First-principles data

Task: estimate the ωB97M(2)//PBE0-D3(BJ) result for the gas-phase reaction [InH2(NEtMe)]2 → 2 InH2(NEtMe) (remark: not checked against measurements).
Answer: Δ_dissH(298 K) 206.0 kJ mol⁻¹

Task: estimate the PBE0-D4//rev-vdW-DF2 result for the sublimation Rh2(cod)2Cl2(s) → Rh2(cod)2Cl2(g) (crystal of discrete molecules packed in P21/c, 4 f.u. in the primitive cell) (remark: the same calculation in rev-vdW-DF2 missed its lab check on differences between like compounds).
Answer: ΔE_sub (static, no vibrations) 135.7 kJ mol⁻¹, Δ_subH at 298 K (approximated by static Δ_subE − 2RT) 130.8 kJ mol⁻¹ and D4 dispersion contribution to the static sublimation energy 147.6 kJ mol⁻¹

Q: What does transition-state theory on rev-vdW-DF2//r²SCAN+rVV10 give for the reaction Hf(OtBu)4 → Hf(OtBu)3* + OtBu* (Hf(OtBu)4 = tetrakis(tert-butoxo)hafnium) at a full inhibitor layer of acetylacetone (enol) (bound by Hacac → C5H7O2* + ½ H2; 2.7 per nm²), less one molecule per cell, on pristine Cu(111) (1.48 nm² surface unit cell, gas-phase pressure of 10 Pa) (remark: not checked against measurements; a product has no bond to the surface, and might desorb; an unconfirmed saddle; includes a rearrangement of the surface; the inhibitors move aside, over an unknown barrier; with estimated vibrations)?
A: The common logarithm of the rate coefficient for the reverse process (per second) at 250 °C is -4.7.

Task: estimate the r²SCAN+rVV10 with PBEsol's Born charges and ε∞ result for SrTiO3 (perovskite, 4 f.u. cell, 1 Zr in place of Ti) ((110) film coherently strained to SrRuO3, space group P1, pseudocubic axes a ≤ b, single domain, 0 K, constant strain) (remark: this method missed its lab check; for one orientation of the dopants; seems to include a switch that may be irreversible; the cell is polar, so this may be a frozen ferroelectric's response; omits the quantum motion that keeps real SrTiO3 non-polar).
Answer: effective out-of-plane k value over ±1 MV/cm 229, polarisation response to a 1 MV/cm field normal to the film, in the less polarisable sense 19.64 μC/cm² and capacitive energy density at 1 MV/cm (E ⊥ film plane, stiffer bias direction) 3.03 J/cm³

Q: What does r²SCAN-D4//ωB97X-D3(BJ) give for the gas-phase dissociation SiH(NsBu2) → Si(NsBu2) + H (remark: not checked against measurements)?
A: The D_0 is 3.09 eV.

Task: estimate the PW6B95-D3(BJ)//ωB97X-D3(BJ) result for the gas-phase protolysis WH2Cp2 + HCl → WH2CpCl + CpH (remark: the same calculation in ωB97M-V missed its lab check on activation energies; the saddle lies below the separated products; a far lower saddle may exist).
Answer: H(TS) − H(separated reactants) at 298 K on the singlet (S = 0) surface 100.9 kJ mol⁻¹

Q: What does LAK give for C49 ZrSi2 (geometry optimized at the r²SCAN level, axis convention c < a < b)?
A: The ρ₀λ product along a (constant mean free path approximation) is 22.1 ×10⁻¹⁶ Ω m², the ρλ along the b axis at constant λ is 42.4 ×10⁻¹⁶ Ω m², the product of bulk resistivity and electron mean free path for current along c, with constant mean free path is 18.2 ×10⁻¹⁶ Ω m² and the ρλ product (constant mean free path, from the direction-averaged conductivity) is 24.2 ×10⁻¹⁶ Ω m².

Task: estimate the r²SCAN+rVV10 result for the reaction Mo(NtBu)2(NMe2)2 → Mo(NtBu)2(NMe2)* + NMe2* (Mo(NtBu)2(NMe2)2 = bis(tert-butylimido)bis(dimethylamido)molybdenum) at a full inhibitor layer of acetylacetone (enol) (bound by Hacac → C5H7O2* + ½ H2; 3.3 per nm²), less one molecule per cell, on pristine Mo(110) (simulation cell cross-section 1.54 nm²).
Answer: net Bader charge of the reacting N atom at the TS -1.20 e

Q: What does PBEsol give for V3B2 (space group P4/mbm) (remark: not checked against measurements)?
A: The squared Drude plasma frequency (ħω_p)² along a is 13.8 eV² and the ħ²ω_p² (Drude, E ∥ c) is 23.1 eV².

Q: What does HISS give for N_Al in AlN (N↑ − N↓ equivalent to 0 μB at q = 0 and 1 μB at q = -1, higher-lying local minimum at q = -1) (remark: a lower electronic state was found; other motions may carry the capture; one vibration describes it poorly; such barriers missed their lab check, and real ones can be far lower)?
A: The ΔE_b for h⁺ capture (Marcus), initial charge state -1 is 0.14 eV.

Task: estimate the r²SCAN+rVV10 result for the reaction Si-O + HF → Si-F + H-O of one molecule with one Si-O bond in amorphous phase of Hf2Si2O5N2 (at one 1.6 Å bond picked for a low transition state, with the attacked Si bonded to 3 O and 1 N, and the leaving O to 1 Si and 1 Hf at an angle of 137° to the bond) (remark: a learned potential made the glass; other bonds change too; the attacked bond doesn't fully break).
Answer: ZPE correction to ΔE_rxn (relative to the separated gas molecule and glass) 0.11 eV

Q: What does r²SCAN+rVV10 give for the wurtzite polymorph of ZnO with Se substituting for 8.33 of every 100 anions (σ = 0, Zn48O44Se4 supercell)?
A: The mass per unit volume is 5.820 g/cc, the effective polar phonon frequency perpendicular to the c axis is 382 1/cm and the effective polar phonon frequency along c is 359 1/cm.